{"formula": "amorphous Ga-Zn-O with Ga:Zn = 2:1", "case": "Zn atom (with a share of the trapped electrons; neighbours O at 1.99 and 2.04 Å; nearest metal Zn at 2.38 Å; 2.75 Å from the defect) at interstitial H (charge -1; as a hydroxyl; nearest metals Ga at 2.4 Å, Zn at 2.6 Å, Zn at 2.7 Å, Zn at 3.1 Å and Ga at 3.2 Å)", "xc": "r2SCAN meta-GGA", "remark": "a learned potential made the glass; metals trap two of the electrons", "defect-induced increase in the s-electron population of the atom's sphere": 0.19}